{"formula": "InMg7", "sg": "#225", "xc": "r²SCAN", "remark": "doubtful", "electronic DOS in a window of about ±0.4 eV centered on the Fermi energy [states/eV per atom]": 0.374}
{"formula": "Ca2Cu3Ge", "sg": "#194", "case": "neutral Ge vacancy (V(Ge)), 36-atom host supercell", "xc": "HSEsol", "electronic DOS in a window of about ±0.4 eV centered on the Fermi energy [states/eV per atom]": 0.338}
{"formula": "Mo2V2S5Se3", "sg": "Pm", "case": "Nb substituting for V (next to 1 S and 5 Se), 1 in 4", "xc": "r2SCAN+rVV10", "electronic DOS in a window of about ±0.4 eV centered on the Fermi energy [states/eV per atom]": 0.496}
{"formula": "Mo5NbTi2", "sg": "#139", "case": "Zr substituting for Nb (Zr(Nb)), substituted fraction x = 1/4", "xc": "GGA-PBEsol", "electronic DOS in a window of about ±0.4 eV centered on the Fermi energy [states/eV per atom]": 1.004}
{"formula": "La3MoN6W2", "sg": "#12", "xc": "GGA-PBEsol", "remark": "doubtful: it relaxed to a cell whose proportions differ from the given one's by over 8%", "electronic DOS in a window of about ±0.4 eV centered on the Fermi energy [states/eV per atom]": 0.335, "arithmetic mean of the Voigt and Reuss shear moduli [GPa]": 126.2, "E_VRH [GPa]": 312.9, "frequency of the highest optical mode at Γ in the computed cell [cm^-1]": 773.0, "ΔE_mix vs. P4/mmm LaMoN2 and P4/mmm LaWN2 [meV atom⁻¹]": -3.142, "polycrystalline Poisson's ratio ν (Hill average)": 0.240}
{"formula": "B2Ga2Mo3", "sg": "#71", "xc": "GGA-PBEsol", "electronic DOS in a window of about ±0.4 eV centered on the Fermi energy [states/eV per atom]": 0.690}
{"formula": "RuIn2", "sg": "P4/mmm", "case": "neutral In-on-Ru antisite, 24-atom cell", "xc": "HSE06", "electronic DOS in a window of about ±0.4 eV centered on the Fermi energy [states/eV per atom]": 0.326}
{"formula": "Pt5Zr3", "sg": "#123", "case": "Ta substituting for Zr (Ta(Zr)) (14-fold site), substituted fraction x = 1/12", "xc": "optPBE-vdW", "electronic DOS in a window of about ±0.4 eV centered on the Fermi energy [states/eV per atom]": 0.488}